Simulation summary

With r2SCAN-L, we obtain for Pd8AuIn2 (space group C2/m) a density of states within about 0.4 eV of the Fermi level of 0.608 states/eV per atom.